Calculated properties

hybrid DFT (HSE06) run on Au5Ag5Sn2 intermetallic (space group C2/m), Ga(Sn), 1/6 substitution finished: energy of substitution = -0.08 eV
PET-OMat-S (machine-learned potential) run on Ca3PtNi8 intermetallic (space group R-3m), Ba(Ca) (20-fold site), 1/9 substitution finished: energy of substitution = 1.27 eV
DFT (r2SCAN) run on ruthenium phosphide (RuP3) (space group P-1), Sn(P) (site 4 of 6), 1/36 substitution finished: energy of substitution = 2.68 eV
TPSS run on RbNaMg2Bi2 intermetallic (space group P4mm), Li(Mg), 1/8 substitution (remark: doubtful: it includes the strain energy of another functional's geometry) finished: energy of substitution = 0.15 eV
DFT (PBEsol) run on hafnium zirconium cobalt silicide (Hf3Zr3Co4Si6) (space group Amm2), Au(Co) (site 2 of 2), 1/12 substitution finished: energy of substitution = 0.92 eV
DFT (PBEsol) run on cadmium mercury zinc telluride (Cd2Hg3Zn2Te7) (space group Cm), Bi(Te) (site 3 of 7), 1/21 substitution finished: energy of substitution = 1.43 eV
hybrid DFT (HSE06) run on rock-salt titanium nitride (space group Fm-3m), Pd(Ti), 1/27 substitution finished: energy of substitution = 5.84 eV
PET-OMat-S (machine-learned potential) run on Cu2CdGeTe4 (space group I-42m), Sn substituting for Cd, 1 in 5 finished: energy of substitution = 0.96 eV